DFT results

## tetragonal intermetallic BaScAu (P4/nmm, tetragonal)
PET-OMAD-S (machine-learned potential) results
elastic constant C44: 12.31 GPa
Poisson's ratio (Hill average): 0.353
longitudinal speed of sound in a polycrystal: 2.810 km/s
transverse speed of sound in a polycrystal: 1.338 km/s
elastic Debye temperature: 146.2 K

## V8Al (I4/mmm)
MACE-MPA-0 (machine-learned potential) results
elastic constant C44: 38.09 GPa
Poisson's ratio (Hill average): 0.369
longitudinal speed of sound in a polycrystal: 6.032 km/s
transverse speed of sound in a polycrystal: 2.750 km/s
elastic Debye temperature: 387.2 K

## tetragonal titanium vanadium germanide (TiVGe) (I4/mmm, tetragonal)
PET-OMat-S (machine-learned potential) results
elastic constant C44: 69.97 GPa
Poisson's ratio (Hill average): 0.329

## tetragonal intermetallic CoPt (I4$_1$/amd, tetragonal)
EAM (force field) results
elastic constant C44: 94.14 GPa
Poisson's ratio (Hill average): 0.377
longitudinal speed of sound in a polycrystal: 4.487 km/s
transverse speed of sound in a polycrystal: 1.997 km/s
elastic Debye temperature: 286.2 K

## Sn3S4Se2 (P3m1)
MACE-MPA-0+D3(BJ) (machine-learned potential) results
elastic constant C44: 9.78 GPa
Poisson's ratio (Hill average): 0.249

## tetragonal intermetallic YTi$_2$Ir$_2$ (I4/mmm, tetragonal)
SevenNet-l3i5 (machine-learned potential) results
remark: doubtful: it relaxed to a cell whose proportions differ from the given one's by over 8%
elastic constant C44: 11.30 GPa
Poisson's ratio (Hill average): 0.458
longitudinal speed of sound in a polycrystal: 3.942 km/s
transverse speed of sound in a polycrystal: 1.103 km/s
elastic Debye temperature: 138.8 K

## tetragonal ordered SrSe$_{0.75}$Te$_{0.25}$ (I4/mmm, tetragonal)
hybrid DFT (HSE06) results
elastic constant C44: 20.57 GPa
Poisson's ratio (Hill average): 0.231
longitudinal speed of sound in a polycrystal: 4.101 km/s
transverse speed of sound in a polycrystal: 2.425 km/s
elastic Debye temperature: 250.3 K

## rhombohedral manganese antimonide (Mn$_3$Sb$_2$) (R$\bar{3}$m, rhombohedral)
SevenNet-l3i5 (machine-learned potential) results
elastic constant C44: 63.16 GPa
Poisson's ratio (Hill average): 0.248
longitudinal speed of sound in a polycrystal: 4.506 km/s
transverse speed of sound in a polycrystal: 2.607 km/s
elastic Debye temperature: 346.1 K

## trigonal LiLuSTe (P3m1, trigonal)
PET-OMAD-S+D3(BJ) (machine-learned potential) results
elastic constant C44: 5.59 GPa
Poisson's ratio (Hill average): 0.398
longitudinal speed of sound in a polycrystal: 3.139 km/s
transverse speed of sound in a polycrystal: 1.291 km/s
elastic Debye temperature: 151.3 K

## tetragonal intermetallic MgZrPd$_2$ (P4/mmm, tetragonal)
PET-OMAD-S (machine-learned potential) results
elastic constant C44: 50.96 GPa
Poisson's ratio (Hill average): 0.376

## tetragonal intermetallic Sc$_3$Cu$_2$Zn (P4/mmm, tetragonal)
PET-OMat-S (machine-learned potential) results
elastic constant C44: 51.66 GPa
Poisson's ratio (Hill average): 0.287

## rhombohedral strontium molybdenum fluoride (SrMoF$_6$) (R$\bar{3}$, rhombohedral)
MACE-MPA-0 (machine-learned potential) results
elastic constant C44: 38.36 GPa
Poisson's ratio (Hill average): 0.316

## hexagonal tantalum tungsten nitride (Ta$_3$W$_4$N$_7$) (P$\bar{6}$m2, hexagonal)
PET-MAD-S 1.6 (machine-learned potential) results
elastic constant C44: 105.5 GPa
Poisson's ratio (Hill average): 0.300

## trigonal zinc tin tungsten oxide (ZnSnWO$_6$) (P$\bar{3}$1c, trigonal)
SevenNet-0 (machine-learned potential) results
elastic constant C44: 82.37 GPa
Poisson's ratio (Hill average): 0.324
longitudinal speed of sound in a polycrystal: 5.852 km/s
transverse speed of sound in a polycrystal: 2.989 km/s
elastic Debye temperature: 439.6 K

## Fe2Mn (P-3m1)
PET-OMat-S (machine-learned potential) results
elastic constant C44: 67.39 GPa
Poisson's ratio (Hill average): 0.322
longitudinal speed of sound in a polycrystal: 5.894 km/s
transverse speed of sound in a polycrystal: 3.021 km/s
elastic Debye temperature: 450.7 K

## tetragonal cesium potassium osmium oxide (CsK$_2$OsO$_4$) (I$\bar{4}$m2, tetragonal)
MACE-MPA-0 (machine-learned potential) results
elastic constant C44: 13.15 GPa
Poisson's ratio (Hill average): 0.365
longitudinal speed of sound in a polycrystal: 3.029 km/s
transverse speed of sound in a polycrystal: 1.396 km/s
elastic Debye temperature: 170.4 K